{"compound": "PtPdGeSi", "space_group": "Pmc21", "system": "(010) surface, 6.1 Å film", "method": "DFT-PBEsol", "⟨dNN⟩ [Å]": 2.420, "film thickness t from the outermost nuclear positions [Å]": 4.795, "shortest nearest-neighbor distance [Å]": 2.361}
{"compound": "cubic InN", "system": "(110) face, thickness t = 10.6 Å", "method": "DFT-PBEsol", "⟨dNN⟩ [Å]": 2.117, "film thickness t from the outermost nuclear positions [Å]": 8.919, "shortest nearest-neighbor distance [Å]": 2.058}
{"compound": "ordered Sn0.25Si0.25Ge0.5", "space_group": "P-4m2, no. 115", "method": "GFN1-xTB (tight binding)", "θD^el [K]": 269.7}
{"compound": "hcp Sc", "method": "DFT (LDA)", "mean density of states in a window of roughly ±0.2 eV centred on EF [states/eV per atom]": 2.055, "average vF [10⁵ m/s]": 2.280}
{"compound": "HfTiSbP", "space_group": "P63mc, no. 186", "system": "(11-20) face, thickness t = 3.7 Å", "method": "DFT-PBE", "⟨dNN⟩ [Å]": 2.523, "film thickness t from the outermost nuclear positions [Å]": 3.232, "shortest nearest-neighbor distance [Å]": 2.403}
{"compound": "TiSiC2", "space_group": "P3m1", "system": "neutral C-on-Si antisite (site 1 of 2), 32-atom cell", "method": "mBJ", "calculated max. energy gap near EF [eV]": 1.496, "calculated energy of the lowest unoccupied state relative to the highest occupied state [eV]": 1.496}
{"compound": "Li4OI2", "space_group": "I4/mmm, no. 139", "system": "2D sheet, N = 3 layers", "method": "r2SCAN+rVV10", "E_vac − E_CBM [eV]": 1.39}
{"compound": "PtCuAl4", "space_group": "R-3m", "system": "neutral Al vacancy (4-fold site), 24-atom cell", "method": "DFT-r2SCAN", "mean density of states in a window of roughly ±0.4 eV centred on EF [states/eV per atom]": 0.312}
{"compound": "tantalum tungsten selenide (TaWSe4)", "space_group": "P-6m2, no. 187", "system": "indium substitutional on tungsten (In_W), 1 of 4 replaced", "method": "DFT (LDA)", "mean density of states in a window of roughly ±0.4 eV centred on EF [states/eV per atom]": 0.629}
{"compound": "barium hafnium zirconium sulfide (Ba2HfZrS6)", "space_group": "P21/c, no. 14", "method": "DFT-r2SCAN", "remark": "doubtful", "directionally averaged hole effective mass (harmonic mean) [m₀]": 0.407}
{"compound": "gamma-CuI", "space_group": "F-43m", "system": "(110) surface, 10.5 Å film", "method": "DFT-PBEsol", "E_vac − E_CBM [eV]": 3.11, "measured": "CuI (F-43m): electron affinity 3 eV"}
{"compound": "Zn2SiO4", "space_group": "Pbam, no. 55", "system": "(010) face, thickness t = 9.4 Å", "method": "SevenNet-0 (machine-learned potential)", "surface formation energy [J/m2]": 0.80}
{"compound": "rhombohedral Sb", "space_group": "R-3m", "system": "(0001) surface, 3.7 Å film", "method": "DFT (LDA)", "valence band maximum below the vacuum level [eV]": 5.31}
{"compound": "lead oxide (PbO)", "system": "2D sheet", "method": "DFT-PBEsol", "valence band maximum below the vacuum level [eV]": 4.84}
{"compound": "Co2Cu", "space_group": "P-3m1", "system": "(10-10) surface, 4.3 Å film", "method": "MEAM (force field)", "surface formation energy [J/m2]": 1.80}
{"compound": "SnPtSSe3", "space_group": "P3m1, no. 156", "system": "chlorine substitutional on selenium (Cl_Se) (site 1 of 3), 1 of 12 replaced", "method": "r2SCAN+rVV10", "remark": "doubtful", "mean density of states in a window of roughly ±0.4 eV centred on EF [states/eV per atom]": 0.200}
{"compound": "cubic AlP", "system": "(110) face, thickness t = 7.7 Å", "method": "DFT-PBE", "valence band maximum below the vacuum level [eV]": 5.82}
{"compound": "lead sulfide (PbS)", "space_group": "P63mc, no. 186", "system": "(10-10) face, thickness t = 14.2 Å", "method": "DFT-HSE06", "E_vac − E_CBM [eV]": 4.02, "measured": "PbS (Fm-3m): electron affinity 4.6 eV (300 K)"}
{"compound": "ruthenium carbide (RuC2)", "space_group": "Pmmn, no. 59", "system": "neutral vacant ruthenium site (Va_Ru), 24-atom supercell, Ru-rich conditions", "method": "SevenNet-l3i5 (machine-learned potential)", "formation energy E_f [eV]": 0.85}
{"compound": "L11 NiCu", "system": "(10-10) face, thickness t = 4.3 Å", "method": "AM05", "mean density of states in a window of roughly ±0.2 eV centred on EF [states/eV per atom]": 1.203, "spin polarization ratio near the Fermi energy [%]": -61.09, "highest spin magnetic moment among all atomic sites [μB]": 0.583}
{"compound": "wurtzite CdS", "space_group": "P63mc", "system": "(10-10) surface, 7.3 Å film", "method": "vdW-DF2", "remark": "doubtful: it includes the strain energy of another functional's geometry", "surface formation energy [J/m2]": 0.43}
{"compound": "Li2MnO2", "space_group": "P-3m1", "system": "(0001) surface, 5.2 Å film", "method": "DFT-PBE", "net spin moment [μ_B/atom]": 1.00}
{"compound": "intermetallic MnFePdNi", "space_group": "Pmm2, no. 25", "method": "PET-OMat-S (machine-learned potential)", "lowest optical phonon frequency at Γ (imaginary shown as negative) [cm^-1]": 133.1}
{"compound": "zirconium silicide (Zr2Si)", "space_group": "I4/mcm, no. 140", "system": "zinc substitutional on silicon (Zn_Si), 1 of 8 replaced", "method": "DFT-PBEsol", "substitutional energy [eV]": 2.09}
{"compound": "GeSSe", "system": "neutral vacant germanium site (Va_Ge) in a sheet, 48 atoms per supercell", "method": "revPBE", "calculated max. energy gap near EF [eV]": 0.395, "calculated energy of the lowest unoccupied state relative to the highest occupied state [eV]": 0.000}
{"compound": "Mg2ZnSi2GeP6", "space_group": "Cm", "method": "DFT-r2SCAN", "ΔHf [eV/atom]": -0.26}
{"compound": "B2CSe", "space_group": "R3m", "method": "rev-vdW-DF2", "ΔHf [eV/atom]": 0.22}
{"compound": "B2 TiZn", "space_group": "Pm-3m", "system": "neutral Zn-on-Ti antisite, 32-atom cell, Zn-rich", "method": "DFT-PBEsol", "formation energy E_f [eV]": 0.20}
{"compound": "As2Sb2SeTe5", "space_group": "Pm, no. 6", "system": "2D sheet, N = 2 layers", "method": "PBE+D3", "calculated direct band gap [eV]": 0.461}
{"compound": "vacancy-ordered double perovskite Cs2MoCl6", "space_group": "Fm-3m", "system": "(111) surface, 12.2 Å film", "method": "DFT-PBE", "net spin moment [μ_B/atom]": 0.22}
{"compound": "Al4P2AsSb", "space_group": "Cm, no. 8", "system": "(010) face, thickness t = 4.1 Å", "method": "DFT-PBE", "E_vac − E_CBM [eV]": 3.69}
{"compound": "rock-salt HfC", "space_group": "Fm-3m, no. 225", "system": "(110) face, thickness t = 6.6 Å", "method": "DFT-PBE", "surface formation energy [J/m2]": 3.48, "measured": "HfC (phase not stated): mean surface energy 1.825 J/m² (1773 K, multiphase equilibrium)"}